First-principles data

transition-state theory on rev-vdW-DF2//r2SCAN+rVV10 run on clean copper (110) surface, tetrakis(dimethylamido)hafnium adsorbed on a full inhibitor layer of butanethiol (bound by BuSH → C4H9S* + ½ H2; 5.6 per nm²), less one molecule per cell,, 1.08 nm² periodic slab, gas held at 10 Pa (remark: not checked against measurements; with estimated vibrations) finished: log10 of the equilibrium fractional coverage by the intact molecule, ignoring reactions (250 °C) = -9.7
transition-state theory on optB88-vdW//r2SCAN+rVV10 run on bare Mo(110), H2 adsorbed on a full inhibitor layer of 3-hexyne (bound by hexyne → C6H9* + ½ H2; 3.3 per nm²), 1.54 nm² cell, gas at 10 Pa (remark: r2SCAN+rVV10 missed its lab check on layers' densities and losses; the reference surface relaxed to a lower form) finished: log10 of the equilibrium fractional coverage by the intact molecule, ignoring reactions (250 °C) = -10.3
transition-state theory on HSE06-D3(BJ)//r2SCAN+rVV10 run on dehydrated a-SiO2 (1.4 free OH nm⁻², strained and exposed Si), SnCl4 adsorbed, 1.45 nm² periodic slab, gas held at 10 Pa (remark: not checked against measurements; one patch of a glass that a learned potential made; the slab has a lower form) finished: log10 of the equilibrium fractional coverage by the intact molecule, ignoring reactions (250 °C) = -4.6
transition-state theory on optB88-vdW//r2SCAN+rVV10 run on amorphous WO3 with 4.1 OH per nm² (a model of tungsten's native oxide), HfCl4 adsorbed, 1.46 nm² cell, gas at 10 Pa (remark: not checked against measurements; one patch of a glass that a learned potential made) finished: log10 of the equilibrium fractional coverage by the intact molecule, ignoring reactions (250 °C) = -2.3
transition-state theory on r2SCAN+rVV10 run on amorphous Si3N4 with 4.3 NH2 and 4.3 NH per nm², tetrakis(ethylmethylamido)hafnium adsorbed, 2.33 nm² cell, gas at 10 Pa (remark: not checked against measurements; one patch of a glass that a learned potential made; the slab has a lower form) finished: log10 of the equilibrium fractional coverage by the intact molecule, ignoring reactions (250 °C) = -6.3
transition-state theory on r2SCAN+rVV10 run on clean ruthenium (0001) surface, RuO4 adsorbed on a full inhibitor layer of butanal (bound by butanal → C4H7O* + ½ H2; 3.8 per nm²), 1.57 nm² periodic slab, gas held at 10 Pa (remark: not checked against measurements; it binds more strongly between the inhibitors; the adsorbed precursor is ionized, so this holds only at about one per cell; with estimated vibrations) finished: log10 of the equilibrium fractional coverage by the intact molecule, ignoring reactions (250 °C) = -1.6
transition-state theory on optB88-vdW//r2SCAN+rVV10 run on bare TiN(100), MoO2Cl2 adsorbed on a full inhibitor layer of ethanethiol (bound by EtSH → C2H5S* + ½ H2; 5.0 per nm²), less one molecule per cell,, 1.78 nm² cell, gas at 10 Pa (remark: not checked against measurements; its electronic state is in doubt; the inhibitors move aside, over an unknown barrier; with estimated vibrations) finished: log10 of the equilibrium fractional coverage by the intact molecule, ignoring reactions (400 °C) = 0.0
transition-state theory on optB88-vdW//r2SCAN+rVV10 run on amorphous Al2O3 with 7.2 OH per nm², bis(ethylcyclopentadienyl)ruthenium adsorbed on a full inhibitor layer of aniline (bound by aniline + OH* → C6H6N* + H2O; 4.5 per nm²), 1.11 nm² cell, gas at 10 Pa (remark: not checked against measurements; one patch of a glass that a learned potential made; the slab has a lower form; with estimated vibrations) finished: log10 of the equilibrium fractional coverage by the intact molecule, ignoring reactions (250 °C) = -6.7
transition-state theory on r2SCAN+rVV10 run on clean tungsten (110) surface, (cyclopentadienyl)tris(dimethylamido)zirconium adsorbed on a full inhibitor layer of aniline (bound by aniline → C6H6N* + ½ H2; 2.0 per nm²), less one molecule per cell,, 1.48 nm² periodic slab, gas held at 10 Pa (remark: not checked against measurements; with estimated vibrations) finished: log10 of the equilibrium fractional coverage by the intact molecule, ignoring reactions (250 °C) = -3.2
transition-state theory on HSE06-D3(BJ)//r2SCAN+rVV10 run on amorphous HfO2 surface bearing 6.7 OH groups per nm², tetrakis(dimethylamido)hafnium adsorbed on a full inhibitor layer of trichloro(propyl)silane (bound by Si(nPr)Cl3 + H* → SiC3H7Cl2* + HCl; 2.5 per nm²), less one molecule per cell,, 1.19 nm² periodic slab, gas held at 10 Pa (remark: not checked against measurements; one patch of a glass that a learned potential made; with estimated vibrations) finished: log10 of the equilibrium fractional coverage by the intact molecule, ignoring reactions (250 °C) = -5.1
transition-state theory on rev-vdW-DF2//r2SCAN+rVV10 run on amorphous Ta2O5 with 4.7 OH per nm², (ethylcyclopentadienyl)(pyrrolyl)ruthenium adsorbed, 1.27 nm² cell, gas at 10 Pa (remark: not checked against measurements; one patch of a glass that a learned potential made; the slab has a lower form) finished: log10 of the equilibrium fractional coverage by the intact molecule, ignoring reactions (250 °C) = 0.0
transition-state theory on ωB97M-V//r2SCAN+rVV10 run on amorphous TiO2 surface bearing 4.1 OH groups per nm², (cyclopentadienyl)trimethoxohafnium adsorbed, 1.46 nm² periodic slab, gas held at 10 Pa (remark: not checked against measurements; one patch of a glass that a learned potential made) finished: log10 of the equilibrium fractional coverage by the intact molecule, ignoring reactions (250 °C) = 0.0